ScSCl (space group Pmmn), sheet, 1 layer
functional: TPSS
remark: doubtful
electron effective mass m*: 0.99 mₑ

V5Co8 (space group R-3m), (10-11) surface, 7.8 Å film
functional: DFT (r2SCAN)
remark: doubtful
DOS near EF (about ±0.2 eV): 1.005 states/eV per atom
electron spin polarization in an energy window around EF: -21.57 %
largest atomic spin magnetic moment: 2.297 Bohr magnetons